compound, symmetry, functional, remark, alloy formation enthalpy from the P42/mmc parent compounds PtS and PdS [meV/atom]
PdPtS2 (palladium platinum sulfide), I4_122, HSE03, doubtful: it includes the strain energy of another functional's geometry, -0.351